Calculated properties

HISS predicts that ScHf4Zn5 (space group P4/mmm) has a calculated band-gap energy of 0.0 eV.

mBEEF predicts that Hf substituting for Zr in Zr2Pd9Al (space group P4/mmm) (1 in 4) has a density of electronic states g(E) within roughly 0.4 eV on either side of the Fermi level of 0.373 states/eV per atom.

DFT-r2SCAN gives a (11-20)-oriented Ba4PdCuZn2 surface (space group P-6m2) (11.2 Å thick film) a density of electronic states g(E) within roughly 0.2 eV on either side of the Fermi level of 0.846 states/eV per atom.

DFT-r2SCAN predicts that a (100) thin film of V2Al3 (~9 Å slab cut parallel to {310} of the cubic parent structure, with In occupying the outermost Al sites) has a vacuum work function of 4.1 eV.

DFT-HSE06 predicts that a neutral missing Al atom (v(Al)) (next to 2 Al, 4 B and 8 Ru) in Ru4Al3B2 (space group P4/mmm) (periodic cell with 36 atoms) has a density of electronic states g(E) within roughly 0.4 eV on either side of the Fermi level of 0.253 states/eV per atom.

PET-MAD-S 1.6 (machine-learned potential) predicts that a (100)-oriented HfCu2Si2 surface (space group I4/mmm) (5.5 Å thick film) has a surface formation energy of 1.9 J m-2.

DFT-r2SCAN predicts that a (101)-oriented Ta5W surface (space group P4/mmm) (12.4 Å thick film) has a nearest-neighbor distance averaged over all atoms of 2.755 Å, a slab thickness d between the centres of the outermost atoms of 11.03 Å and a minimum nearest-neighbour distance of 2.631 Å.

vdW-DF predicts that a Hg substitutional on Ga (Hg(Ga)) (site 2 of 3) in Ca2Ir3ZnGa4 (space group P-4m2) (sublattice concentration 1/16) has a density of electronic states g(E) within roughly 0.4 eV on either side of the Fermi level of 0.455 states/eV per atom.

DFT-HSE06 predicts that the (11-20) surface of Ca4N2BrI (space group R-3m) (9.3 Å film) has a calculated band-gap energy of 1.9 eV.

rMS-RPBEl predicts that CuCoCr4S8 (space group F-43m) has a density of electronic states g(E) within roughly 0.4 eV on either side of the Fermi level of 0.288 states/eV per atom, a spin polarization near EF of 77.25 % and a highest spin moment of any atom of 2.991 μB.

DFT-HSE06 predicts that NaYP2S6 (space group P-1) has a calculated largest spacing between adjacent energy levels near the Fermi level of 3.568 eV and a calculated electronic gap between occupied and empty levels of 3.568 eV.

DFT-r2SCAN predicts that the (100) surface of CaIrPtSi2 (space group P4/nmm) (4.1 Å film) has a density of electronic states g(E) within roughly 0.2 eV on either side of the Fermi level of 0.272 states/eV per atom.

PBEsol+D3(BJ) gives Rb2GeClBr3 (space group Immm) (remark: doubtful: it includes the strain energy of another functional's geometry) a formation energy of -1.7 eV per atom.

EAM (force field) predicts that a (10-11)-oriented W6Fe7 μ phase surface (8.0 Å thick film) has a surface formation energy of 2.9 J m-2.

DFT-PBEsol gives the (11-20) surface of BiInO3 (space group R3c) (8.8 Å film) a valence band maximum below the vacuum level of 5.8 eV.

PET-OMat-S (machine-learned potential) gives a Sb substitutional on As (Sb(As)) in Sc5As4S (space group I4/m) (sublattice concentration 1/16) an energy of substitution of 1.2 eV.